- Ru(0001) surface with a monolayer of hydrogen adsorbed at fcc hollow sites, intact adsorbed AlEt3, coverage 0.99 per nm²: r2SCAN on r2SCAN+rVV10 geometries work function (WF) of the surface with the adsorbed species 5.02 eV
- amorphous In-Ga-Zn-O (In:Ga:Zn = 2:3:1), Zn atom (bonded to 4 O; 3.45 Å from the defect) at an O vacancy (charge 0; the missing O was bonded to 2 Ga and 1 Zn; nearest metals Ga at 1.6 Å, Ga at 1.7 Å, Zn at 2.7 Å, Ga at 3.4 Å and Zn at 3.5 Å): HSE06 on r2SCAN geometries (remark: such values missed their lab check; a learned potential made the glass; the sign means little, as η is near 1) QCC C_Q for Zn-67 13.0 MHz
- TiAl3 (space group I4/mmm), D022 structure, in tension along [100], other stresses relaxed: DFT-r2SCAN lowest normal-mode frequency of a small supercell at tensile strain ε = 12.5% (centre-of-mass translations omitted, negative for an unstable mode) 2.87 THz
- OH-covered amorphous SiO2 (4.1 nm⁻²), etch step (*O)2Si(OH)2 + HF(g) + HF(g) → (*O)2SiF(OH) + HF(g) + H2O(g) (HF replacing OH, with a second HF as the proton's relay), at a site where one Si atom starts bonded to O at 1.60, O at 1.63, O at 1.64, O at 1.64 Å, 1.45 nm² cell: transition-state theory on ωB97M-V//r2SCAN+rVV10 with a CCSD(T) cluster correction (remark: r2SCAN+rVV10 missed its lab check on barriers; a higher saddle may lie on the way; one patch of a glass that a learned potential made; one site of one small amorphous model; the surface is metastable, as it has a lower form) base-10 logarithm of the forward rate constant in s⁻¹ at 25 °C, with the adsorbed state as the initial state -2.0, base-10 logarithm of the forward rate constant in s⁻¹ at 250 °C, with the adsorbed state as the initial state 4.0, base-10 logarithm of the forward rate constant in s⁻¹ at 600 °C, with the adsorbed state as the initial state 7.1